{"formula": "orthorhombic Sn3C", "sg": "Imm2, #44", "xc": "r2SCAN+SOC", "electronic density of states near the Fermi level (within about 0.2 eV) [states/eV per atom]": 0.204}
{"formula": "monoclinic BaAu2Sb2", "sg": "P2_1/m, #11", "xc": "r²SCAN", "electronic density of states near the Fermi level (within about 0.2 eV) [states/eV per atom]": 0.344}
{"formula": "orthorhombic In4NP2As", "sg": "Pmm2, #25", "xc": "r2SCAN+rVV10+SOC", "ΔE_f [eV per atom]": -0.19}
{"formula": "In3BSbAs3", "sg": "Amm2", "xc": "PBEsol", "atomic volume [Å³/atom]": 25.5}
{"formula": "trigonal MoTiSi3C5", "sg": "P3m1, #156", "xc": "OFR2", "atomic volume [Å³/atom]": 11.4}
{"formula": "trigonal SrBiAsO6", "sg": "P312, #149", "case": "biaxially strained by +2.4% in the (0001) plane", "xc": "HSE06", "unit cell dimension a [angstrom]": 5.344, "lattice parameter c [angstrom]": 5.287, "crystallographic density D_x [g/cm^3]": 5.938, "mean NN distance [angstrom]": 1.967, "shortest Sr–neighbor distance in the first coordination shell [angstrom]": 2.577, "longest Sr–X distance (X = first-shell neighbor) [angstrom]": 2.577}
{"formula": "cubic Hf3ZrN", "sg": "Pm-3m, #221", "xc": "PBEsol", "atomic volume [Å³/atom]": 17.8}
{"formula": "In2Ga3P3S3", "sg": "Pmm2", "xc": "PBEsol", "harmonic mean of the directional hole effective masses [m_e]": 0.785, "Voigt–Reuss–Hill shear modulus [GPa]": 24.10, "VRH-averaged elastic modulus E [GPa]": 61.76, "polycrystalline Poisson's ratio ν (Hill average)": 0.281, "polycrystalline longitudinal sound velocity [km/s]": 4.364}
{"formula": "Sr2AgMg", "sg": "Amm2", "xc": "MACE-MPA-0 (machine-learned potential)", "Voigt–Reuss–Hill shear modulus [GPa]": 9.78, "VRH-averaged elastic modulus E [GPa]": 25.01, "polycrystalline Poisson's ratio ν (Hill average)": 0.279, "polycrystalline longitudinal sound velocity [km/s]": 2.980, "aggregate shear-wave velocity V_S [km/s]": 1.651, "θ_D^el [K]": 166.5}
{"formula": "tetragonal LuMo5", "sg": "P4/mmm, #123", "case": "+1% [100] uniaxial strain, lateral dimensions fixed", "xc": "PET-OMAD-S (machine-learned potential)", "total energy per atom referenced to zero strain [meV per atom]": 1.654, "tension-positive uniaxial stress [GPa]": 3.131}
{"formula": "tetragonal ordered NaBr0.75I0.25", "sg": "I-42m, #121", "xc": "PBEsol", "electron effective mass m* [m_e]": 0.39}
{"formula": "trigonal Mo2B", "sg": "P-31m, #162", "xc": "LAK", "remark": "doubtful: it includes the strain energy of another functional's geometry", "ΔE_f [eV per atom]": -0.13, "lab value": "Mo2B (tetragonal, I4/mcm): formation enthalpy -106.8 kJ/mol"}